Calculated properties

reaction Mo((CH3)3CN)2(N(CH3)2)2(g) + 3 H2(g) → Mo(s) + 4 HCN(g) + 8 CH4(g)
functional: r2SCAN+rVV10//rev-vdW-DF2
remark: this method missed its lab check, putting depositions too far uphill
electronic energy of reaction: 2.34 eV
reaction free energy at 200 °C with each gas at 1 bar: -3.86 eV
reaction free energy at 300 °C with each gas at 1 bar: -5.07 eV
reaction free energy at 400 °C with each gas at 1 bar: -6.27 eV

reaction 1/2 [RuCl2(CO)3]2(g) + 2 HI(g) → Ru(s) + 3 CO(g) + I2(g) + 2 HCl(g)
functional: RPBE//rev-vdW-DF2
remark: this method missed its lab check, putting depositions too far uphill
electronic energy of reaction: 2.71 eV
reaction free energy at 200 °C with each gas at 1 bar: 0.15 eV
reaction free energy at 300 °C with each gas at 1 bar: -0.35 eV
reaction free energy at 400 °C with each gas at 1 bar: -0.84 eV